{"compound": "LiSnP", "space_group": "#160", "method": "r2SCAN", "r2SCAN electronic dielectric constant": 9.33}
{"compound": "rhombohedral perovskite HgTiO₃", "space_group": "#161", "method": "r²SCAN with independent particles and HSE06's gap, at 589 nm", "birefringence Δn at 589 nm for a photon energy below the direct gap": 0.189, "index of refraction at λ = 589 nm (if hν is below the direct bandgap)": 2.64}